Ti2Co3Cu3 (space group Fmmm); r²SCAN; density of states within about 0.4 eV of the Fermi level: 0.475 states/eV per atom
Y6In2N (space group Fm-3m); r²SCAN (remark: doubtful); density of states within about 0.4 eV of the Fermi level: 0.745 states/eV per atom
SrMnF5 (space group C2/c), Co substituting for Mn, 1 in 4; r²SCAN (remark: not the ground state; doubtful: the moment doesn't fit the electron count, so bands are partly filled on this k-mesh); net spin moment of the cell: 15.82 μB; largest spin moment on one atom: 3.393 μB
orthorhombic TaIr5 (space group Cmmm), (100) face, 7.7 Å thin film; HSE12s (remark: doubtful: it includes the strain energy of another functional's geometry); surface energy: 3.70 J/m2